Calculated properties

At the r2SCAN+U level, CrAg₂SrF₈ in P2/m shows a formation energy of -2.58 eV per atom. At the DFT-r2SCAN level, Al₆GaAg in P4/mmm shows a formation energy of 0.13 eV per atom. According to r2SCAN+rVV10, Nb₂OTe₄Cl₁₀ in P1̄ has a formation energy of -1.27 eV per atom. According to DFT-r2SCAN, HfNH in F-43m has a formation energy of -1.33 eV per atom. According to DFT-r2SCAN, ordered Ni₃Ge₀.₅Si₀.₅ in P4/mmm has a formation energy of -0.34 eV per atom. At the DFT-r2SCAN level, Zn₆Ru₂Ge in C2/m shows a formation energy of -0.10 eV per atom. According to DFT-r2SCAN, Zr₆MgSb₂ in P6̄2m has a formation energy of -0.42 eV per atom. At the r2SCAN+rVV10 level, Ti₂MnS₆ in C2/m shows a formation energy of -1.25 eV per atom. At the DFT-r2SCAN level, AgSc₂Ge₂ in P4/mbm shows a formation energy of -0.68 eV per atom. According to DFT-r2SCAN, HgAsO₃ in P3̄1m has a formation energy of -1.05 eV per atom. According to DFT-r2SCAN, LaYCuAg in F-43m has a formation energy of -0.19 eV per atom. According to DFT-r2SCAN, Mn₃VNb₂ in P6₃/mmc has a formation energy of -0.09 eV per atom.